Calculated properties

an adatom of Hf on free-standing monolayer 1T-HfSe2 was studied in rev-vdW-DF2 (remark: a further charge may be stable), where its most stable charge with Fermi level in mid gap equals 0.00 e.